DFT results

HfO2, O migration by the vacancy mechanism, polar orthorhombic, charge +2 | HSE06 (remark: not checked against measurements) | migration barrier for a nearest-neighbor hop of 2.52 Å 0.51 eV
4H-silicon carbide, fluorine interstitial migration, q = -1 | r2SCAN (remark: this method missed its lab check) | migration energy barrier Em within the (0 0 1) plane 2.44 eV
θ-aluminum oxide (C2/m), hydrogen interstitial migration, q = -1 | r2SCAN | barrier to migration in the [0 1 0] direction 1.33 eV | upper limit of the migration energy within the (0 0 1) plane 1.72 eV | activation barrier for 3D migration (upper bound) 2.19 eV